Calculated properties

trigonal HgReCl6(0001) surface [P-31c, trigonal] was studied in r²SCAN+rVV10, where its E_vac − E_VBM equals 6.91 eV.
Within r²SCAN+rVV10, triclinic AlHfF7 [P-1, triclinic] is found to have a net spin moment of 0.00 Bohr magnetons per atom.